At the r²SCAN level, LiMg$_2$Ga$_3$ (Cmmm) shows a volume of 17.3 Å³ per atom.